First-principles data

With evGW0@r2SCAN, we obtain for CO2 (R-3c) a theoretical bandgap energy of 10.93 eV.